Calculated properties

Ga2AsSb [R3m]
functional: GGA-PBE
remark: doubtful: it includes the strain energy of another functional's geometry
formation energy: -0.21 eV atom⁻¹

Rb4Cu3CoF12 [#38]
functional: PBE+U
formation energy: -2.42 eV atom⁻¹

AgH4InO4 [P2/m]
functional: PBE+D3(BJ)
formation energy: -0.96 eV atom⁻¹

ZrTiSe4 [P-3m1]
functional: PBE+D3(BJ)
formation energy: -1.21 eV atom⁻¹

AuGaSe2 [#12]
functional: GGA-PBE
formation energy: -0.17 eV atom⁻¹

RuCu2Co2 [#139]
functional: MACE-MPA-0 (machine-learned potential)
formation energy: 0.22 eV atom⁻¹

HfZrO3S [Pmm2]
functional: GGA-PBEsol
formation energy: -2.92 eV atom⁻¹

ordered InP0.8As0.2 [#160]
functional: GGA-PBE
formation energy: -0.24 eV atom⁻¹

CeZr [#166]
functional: GGA-PBEsol
formation energy: 0.14 eV atom⁻¹

K5ClBr4 [I4/mmm]
functional: r²SCAN
remark: doubtful: it includes the strain energy of another functional's geometry
formation energy: -2.10 eV atom⁻¹

Lu2Pd2Pb [#127]
functional: PET-OMat-S (machine-learned potential)
formation energy: -0.84 eV atom⁻¹

post-perovskite MgGeO3
functional: GGA-PBEsol
formation energy: -2.12 eV atom⁻¹
experiment: MgGeO3 (phase not stated): formation enthalpy = -1208.3 kJ/mol (298 K)

ordered GaAs0.75Sb0.25 [#8]
functional: GGA-PBEsol
formation energy: -0.23 eV atom⁻¹

TiTaRu2 [#123]
functional: r²SCAN
remark: doubtful: it includes the strain energy of another functional's geometry
formation energy: -0.61 eV atom⁻¹

NaTiNI [#160]
functional: GGA-PBE
remark: doubtful: it includes the strain energy of another functional's geometry
formation energy: -0.71 eV atom⁻¹

In2TeO [#166]
functional: GGA-PBE
formation energy: -0.40 eV atom⁻¹

PtPd2NiSi2 [#115]
functional: GGA-PBEsol
formation energy: -0.58 eV atom⁻¹

Pt2Co2GeSi3 [#6]
functional: GGA-PBEsol
formation energy: -0.61 eV atom⁻¹

L21 Ru2FeSi
functional: GGA-PBEsol
formation energy: -0.35 eV atom⁻¹

Mg3F2Br4 [I4/mmm]
functional: LDA
formation energy: -2.19 eV atom⁻¹

TaNbO5 [#25]
functional: LDA
remark: doubtful: it includes the strain energy of another functional's geometry
formation energy: -3.10 eV atom⁻¹

AlSb [#129]
functional: rev-vdW-DF2
formation energy: 0.18 eV atom⁻¹
experiment: AlSb (cubic, F-43m): formation enthalpy = -50.2 kJ/mol, or -0.26 eV/atom (298 K)

MnNiSb2 [P-3m1]
functional: GGA-PBE
remark: not the ground state
formation energy: -0.12 eV atom⁻¹

BiRuO3 [#99]
functional: PW91
remark: doubtful: it includes the strain energy of another functional's geometry
formation energy: -0.93 eV atom⁻¹